According to HSE06 on r2SCAN geometries, an In atom (neighbours O at 2.12, 2.17, 2.38, 2.42 and 2.47 Å; nearest metal Ga at 3.01 Å; 2.26 Å from the defect) with the most spin in its sphere at an O vacancy holding one H (charge 0; as H on metal; the missing O was bonded to 2 In, 1 Ga and 1 Zn; nearest metals In at 2.1 Å, Zn at 2.2 Å, In at 2.3 Å, Ga at 3.2 Å and Ga at 3.4 Å) in a-InGaZnO<sub>4</sub> model prepared by cooling at 270 K/ps (remark: not checked against measurements; a learned potential made the glass; it may ionize in a larger cell; this method's Ga and In couplings were 30 to 70% too small in two measured radicals; the isotropic part lacks core polarization; this form is never the stable one in HSE06) has an a<sub>iso</sub>(¹¹⁵In) of 7361 MHz, a smallest-magnitude principal value of the ¹¹⁵In hyperfine tensor of 7290 MHz, an intermediate-magnitude principal value of the ¹¹⁵In hyperfine tensor of 7296 MHz and a principal value of A(¹¹⁵In) with the largest magnitude of 7497 MHz.
At the LAK on r2SCAN geometries level, an In atom (neighbours O at 2.06, 2.12, 2.14, 2.21 and 2.28 Å; nearest metal Ga at 3.01 Å; 2.59 Å from the defect) at an O vacancy holding one H (charge 0; as H on metal; the missing O was bonded to 3 In and 1 Zn; nearest metals Zn at 2.3 Å, In at 2.3 Å, In at 2.3 Å, In at 2.6 Å and In at 3.0 Å) in non-crystalline In–Ga–Zn oxide with [In]:[Ga]:[Zn] = 1:3:6 (remark: not checked against measurements; a learned potential made the glass; it may ionize in a larger cell; the isotropic part lacks core polarization; this form is never the stable one in HSE06) shows an a<sub>iso</sub>(¹¹⁵In) of 357 MHz, a smallest-magnitude principal value of the ¹¹⁵In hyperfine tensor of 352 MHz, an intermediate-magnitude principal value of the ¹¹⁵In hyperfine tensor of 354 MHz and a principal value of A(¹¹⁵In) with the largest magnitude of 366 MHz.
At the LAK on r2SCAN geometries level, an In atom (neighbours O at 2.09, 2.14, 2.14, 2.18, 2.19 and 2.47 Å; nearest metal In at 3.24 Å; 4.74 Å from the defect) at an O vacancy with one H 3.4 Å away (charge 0; as H on metal; the missing O was bonded to 2 In and 1 Ga; the metals nearest to the vacant site are In at 2.0 Å, In at 2.1 Å, In at 3.4 Å, In at 3.5 Å and In at 3.7 Å) in amorphous In-Ga oxide (In:Ga = 3:1) (remark: not checked against measurements; a learned potential made the glass; the isotropic part lacks core polarization; this form is never the stable one in HSE06) shows an a<sub>iso</sub>(¹¹⁵In) of 52.1 MHz, a smallest-magnitude principal value of the ¹¹⁵In hyperfine tensor of 48.9 MHz, an intermediate-magnitude principal value of the ¹¹⁵In hyperfine tensor of 49.6 MHz and a principal value of A(¹¹⁵In) with the largest magnitude of 57.9 MHz.
At the LAK on r2SCAN geometries level, an In atom (neighbours O at 2.07, 2.08, 2.16, 2.18, 2.51 and 2.60 Å; nearest metal Zn at 3.01 Å; 6.13 Å from the defect) at an O vacancy holding one H (charge 0; as H on metal; the missing O was bonded to 3 In; nearest metals In at 1.9 Å, In at 2.3 Å, In at 2.8 Å, In at 3.1 Å and Ga at 3.1 Å) in non-crystalline In–Ga–Zn oxide with [In]:[Ga]:[Zn] = 4:1:1 (remark: not checked against measurements; a learned potential made the glass; the structure isn't a minimum in HSE06; the isotropic part lacks core polarization; this form is never the stable one in HSE06) shows an a<sub>iso</sub>(¹¹⁵In) of 64.5 MHz, a smallest-magnitude principal value of the ¹¹⁵In hyperfine tensor of 62.4 MHz, an intermediate-magnitude principal value of the ¹¹⁵In hyperfine tensor of 62.8 MHz and a principal value of A(¹¹⁵In) with the largest magnitude of 68.4 MHz.
At the HSE06 on r2SCAN geometries level, an In atom (neighbours O at 2.11, 2.13, 2.25, 2.26, 2.27 and 2.50 Å; nearest metal Ga at 3.10 Å; 4.33 Å from the defect) at an O vacancy holding one H (charge 0; as H on metal; the missing O was bonded to 4 Ga; nearest metals Ga at 1.7 Å, Ga at 2.0 Å, Ga at 2.1 Å, Ga at 2.1 Å and Ga at 3.3 Å) in amorphous In-Ga oxide (In:Ga = 1:2) (remark: not checked against measurements; a learned potential made the glass; this method's Ga and In couplings were 30 to 70% too small in two measured radicals; the isotropic part lacks core polarization; this form is never the stable one in HSE06) shows an a<sub>iso</sub>(¹¹⁵In) of 164 MHz, a smallest-magnitude principal value of the ¹¹⁵In hyperfine tensor of 160 MHz, an intermediate-magnitude principal value of the ¹¹⁵In hyperfine tensor of 160 MHz and a principal value of A(¹¹⁵In) with the largest magnitude of 171 MHz.
According to r2SCAN, the metal with the most spin at an O vacancy (charge +1) in non-crystalline In–Ga–Zn oxide with [In]:[Ga]:[Zn] = 5:1:6 (remark: not checked against measurements; a learned potential made the glass; this method's Ga and In couplings were 30 to 70% too small in two measured radicals; the isotropic part lacks core polarization; such forms are almost never the stable ones; most sites may ionize in a larger cell; some sites aren't minima in HSE06; some sites have a separate and much higher structure than the next lower charge's) has an a<sub>iso</sub>(¹¹⁵In), mean of 11 In sites of 2663 MHz, a minimum ¹¹⁵In a<sub>iso</sub> across the 11 sites where that metal is indium of 1313 MHz, a highest ¹¹⁵In Fermi contact hyperfine coupling over 11 sites where the metal in question is In of 4551 MHz, a scatter (1σ) of the isotropic ¹¹⁵In hyperfine coupling over 11 sites where that is In of 971 MHz and an isotropic ¹¹⁵In hyperfine coupling, mean over the 7 sites where it's bonded to 4 O of 2183 MHz.
According to LAK on r2SCAN geometries, an In atom (neighbours O at 2.09, 2.10, 2.11, 2.23 and 2.38 Å; nearest metal In at 3.33 Å; 7.32 Å from the defect) at an O vacancy holding one H (charge 0; as H on metal; the missing O was bonded to 3 In; nearest metals In at 2.1 Å, In at 2.2 Å, In at 2.3 Å, Ga at 3.0 Å and Zn at 3.4 Å) in amorphous In-Ga-Zn oxide (In:Ga:Zn = 4:2:3) (remark: not checked against measurements; a learned potential made the glass; it may ionize in a larger cell; the isotropic part lacks core polarization; this form is never the stable one in HSE06) has an a<sub>iso</sub>(¹¹⁵In) of 73.0 MHz, a smallest-magnitude principal value of the ¹¹⁵In hyperfine tensor of 73.0 MHz, an intermediate-magnitude principal value of the ¹¹⁵In hyperfine tensor of 73.0 MHz and a principal value of A(¹¹⁵In) with the largest magnitude of 74.0 MHz.
According to HSE06 on r2SCAN geometries, an In atom (neighbours O at 2.09, 2.12 and 2.17 Å; H at 1.91 Å; nearest metal Ga at 3.17 Å; 1.71 Å from the defect) with the most spin in its sphere at an O vacancy holding one H (charge 0; as H on metal; the missing O was bonded to 2 In and 1 Ga; nearest metals In at 1.7 Å, Ga at 2.0 Å, In at 2.2 Å, Zn at 3.8 Å and In at 3.9 Å) in non-crystalline In–Ga–Zn oxide with [In]:[Ga]:[Zn] = 2:1:1 (remark: not checked against measurements; a learned potential made the glass; it may ionize in a larger cell; this method's Ga and In couplings were 30 to 70% too small in two measured radicals; the isotropic part lacks core polarization; this form is never the stable one in HSE06) has an a<sub>iso</sub>(¹¹⁵In) of 2404 MHz, a smallest-magnitude principal value of the ¹¹⁵In hyperfine tensor of 2336 MHz, an intermediate-magnitude principal value of the ¹¹⁵In hyperfine tensor of 2342 MHz and a principal value of A(¹¹⁵In) with the largest magnitude of 2535 MHz.
At the HSE06 on r2SCAN geometries level, an In atom (neighbours O at 2.11, 2.16, 2.17, 2.18, 2.29 and 2.30 Å; nearest metal Zn at 3.25 Å; 5.13 Å from the defect) at an O vacancy with one H 2.3 Å away (charge 0; as H on metal; the missing O was bonded to 3 In and 1 Zn; the metals nearest to the vacant site are In at 1.9 Å, In at 2.0 Å, In at 2.7 Å, Zn at 2.7 Å and In at 3.4 Å) in amorphous In-Ga-Zn oxide (In:Ga:Zn = 5:1:3) (remark: not checked against measurements; a learned potential made the glass; the structure isn't a minimum in HSE06; this method's Ga and In couplings were 30 to 70% too small in two measured radicals; the isotropic part lacks core polarization; this form is never the stable one in HSE06) shows an a<sub>iso</sub>(¹¹⁵In) of 73.0 MHz, a smallest-magnitude principal value of the ¹¹⁵In hyperfine tensor of 70.2 MHz, an intermediate-magnitude principal value of the ¹¹⁵In hyperfine tensor of 70.4 MHz and a principal value of A(¹¹⁵In) with the largest magnitude of 78.5 MHz.
According to r2SCAN, an In atom (neighbours O at 2.09, 2.11, 2.15, 2.17 and 2.34 Å; nearest metal Ga at 3.04 Å; 4.83 Å from the defect) at an O vacancy with two H 2.4 and 2.7 Å away (charge +1; as H2; the missing O was bonded to 1 In, 1 Ga and 1 Zn; the metals nearest to the vacant site are Ga at 2.0 Å, Zn at 2.0 Å, In at 2.9 Å, Ga at 3.1 Å and Ga at 3.2 Å) in non-crystalline In–Ga–Zn oxide with [In]:[Ga]:[Zn] = 1:2:1 (remark: not checked against measurements; a learned potential made the glass; this method's Ga and In couplings were 30 to 70% too small in two measured radicals; the isotropic part lacks core polarization; this form is never the stable one in HSE06) has an a<sub>iso</sub>(¹¹⁵In) of 115 MHz, a smallest-magnitude principal value of the ¹¹⁵In hyperfine tensor of 114 MHz, an intermediate-magnitude principal value of the ¹¹⁵In hyperfine tensor of 115 MHz and a principal value of A(¹¹⁵In) with the largest magnitude of 117 MHz.
At the HSE06 on r2SCAN geometries level, an In atom (neighbours O at 2.06, 2.10, 2.12, 2.15, 2.21 and 2.55 Å; nearest metal Zn at 2.92 Å; 7.58 Å from the defect) at an O vacancy holding one H (charge 0; as H on metal; the missing O was bonded to 3 In and 1 Ga; nearest metals Ga at 1.8 Å, In at 2.3 Å, In at 2.5 Å, In at 2.8 Å and In at 3.5 Å) in amorphous In-Ga-Zn oxide (In:Ga:Zn = 10:1:1) (remark: not checked against measurements; a learned potential made the glass; it may ionize in a larger cell; this method's Ga and In couplings were 30 to 70% too small in two measured radicals; the isotropic part lacks core polarization; this form is never the stable one in HSE06) shows an a<sub>iso</sub>(¹¹⁵In) of 40.9 MHz, a smallest-magnitude principal value of the ¹¹⁵In hyperfine tensor of 40.2 MHz, an intermediate-magnitude principal value of the ¹¹⁵In hyperfine tensor of 40.3 MHz and a principal value of A(¹¹⁵In) with the largest magnitude of 42.2 MHz.